Calculated properties

compound; space group; system; method; remark; result
orthorhombic Cr2PbTeO8; Cmmm; temperature: 300, mass of: Pb, mass: 118.7; Boltzmann equation in r2SCAN+U, with Pb's mass set to 118.7; without scattering by spins; "lattice thermal conductivity along the b axis at 300 K (BTE, r2SCAN+U) with the atomic mass of one element modified 19.71 W/mK; lattice thermal conductivity along the c axis at 300 K (BTE, r2SCAN+U, one element's mass altered) 27.14 W/mK"
CsGdHgTe3; Cmcm; temperature: 300, mass of: Cs, mass: 39.0; Boltzmann equation in r2SCAN+U, with Cs's mass set to 39; without scattering by spins; "lattice thermal conductivity along the b axis at 300 K (BTE, r2SCAN+U) with the atomic mass of one element modified 0.29 W/mK; lattice thermal conductivity along the c axis at 300 K (BTE, r2SCAN+U, one element's mass altered) 0.76 W/mK"
triclinic Cu5O10As2; P-1; temperature: 300, mass of: As, mass: 52.0; Boltzmann equation in r2SCAN+U, with As's mass set to 52; without scattering by spins; "lattice thermal conductivity along the b axis at 300 K (BTE, r2SCAN+U) with the atomic mass of one element modified 2.69 W/mK; lattice thermal conductivity along the c axis at 300 K (BTE, r2SCAN+U, one element's mass altered) 2.65 W/mK"
CuCd2(PO4)2; P-1; temperature: 300, grain: 50, mass of: Cd, mass: 65.4; Boltzmann equation in r2SCAN+U, with Cd's mass set to 65.4; without scattering by spins; "lattice thermal conductivity along the b axis at 300 K (BTE, r2SCAN+U) with the atomic mass of one element modified 4.71 W/mK; lattice thermal conductivity along the c axis at 300 K (BTE, r2SCAN+U, one element's mass altered) 4.26 W/mK; average lattice thermal conductivity for a grain size of 50 nm at 300 K (BTE, r2SCAN+U, atomic mass of one element changed) 2.75 W/mK"
MgNi2F6; P-31m; temperature: 300, mass of: Mg, mass: 87.6; Boltzmann equation in r2SCAN+U, with Mg's mass set to 87.6; without scattering by spins; "lattice thermal conductivity along the b axis at 300 K (BTE, r2SCAN+U) with the atomic mass of one element modified 10.03 W/mK; lattice thermal conductivity along the c axis at 300 K (BTE, r2SCAN+U, one element's mass altered) 8.88 W/mK"
orthorhombic GaMnLaO5; Pbam; temperature: 300, mass of: La, mass: 209.0; Boltzmann equation in r2SCAN+U, with La's mass set to 209; without scattering by spins; "lattice thermal conductivity along the b axis at 300 K (BTE, r2SCAN+U) with the atomic mass of one element modified 12.37 W/mK; lattice thermal conductivity along the c axis at 300 K (BTE, r2SCAN+U, one element's mass altered) 12.23 W/mK"
monoclinic V3Ca2O8; C2/m; temperature: 300, mass of: Ca, mass: 300.0; Boltzmann equation in r2SCAN+U, with Ca's mass set to 300; without scattering by spins; "lattice thermal conductivity along the b axis at 300 K (BTE, r2SCAN+U) with the atomic mass of one element modified 3.93 W/mK; lattice thermal conductivity along the c axis at 300 K (BTE, r2SCAN+U, one element's mass altered) 4.59 W/mK"
monoclinic NbMnLaCaO6; Pc; temperature: 300, mass of: La, mass: 40.0; Boltzmann equation in r2SCAN+U, with La's mass set to 40; without scattering by spins; "lattice thermal conductivity along the b axis at 300 K (BTE, r2SCAN+U) with the atomic mass of one element modified 2.64 W/mK; lattice thermal conductivity along the c axis at 300 K (BTE, r2SCAN+U, one element's mass altered) 2.93 W/mK"
orthorhombic CrDyO3; -; temperature: 300, grain: 50, mass of: Dy, mass: 40.0; Boltzmann equation in r2SCAN+U, with Dy's mass set to 40; without scattering by spins; "lattice thermal conductivity along the b axis at 300 K (BTE, r2SCAN+U) with the atomic mass of one element modified 12.61 W/mK; lattice thermal conductivity along the c axis at 300 K (BTE, r2SCAN+U, one element's mass altered) 11.74 W/mK; average lattice thermal conductivity for a grain size of 50 nm at 300 K (BTE, r2SCAN+U, atomic mass of one element changed) 6.84 W/mK"
cubic Ni2GeO4; Fd-3m; temperature: 300, mass of: Ge, mass: 28.1; Boltzmann equation in r2SCAN+U, with Ge's mass set to 28.1; without scattering by spins; "lattice thermal conductivity along the b axis at 300 K (BTE, r2SCAN+U) with the atomic mass of one element modified 33.36 W/mK; lattice thermal conductivity along the c axis at 300 K (BTE, r2SCAN+U, one element's mass altered) 33.36 W/mK"
tetragonal Ni2CdO4; I41/amd; temperature: 300, mass of: Cd, mass: 24.3; Boltzmann equation in r2SCAN+U, with Cd's mass set to 24.3; without scattering by spins; "lattice thermal conductivity along the b axis at 300 K (BTE, r2SCAN+U) with the atomic mass of one element modified 11.58 W/mK; lattice thermal conductivity along the c axis at 300 K (BTE, r2SCAN+U, one element's mass altered) 8.33 W/mK"
cubic Fe2HgO4; Fd-3m; temperature: 300, mass of: Hg, mass: 58.9; Boltzmann equation in r2SCAN+U, with Hg's mass set to 58.9; without scattering by spins; "lattice thermal conductivity along the b axis at 300 K (BTE, r2SCAN+U) with the atomic mass of one element modified 5.03 W/mK; lattice thermal conductivity along the c axis at 300 K (BTE, r2SCAN+U, one element's mass altered) 5.03 W/mK"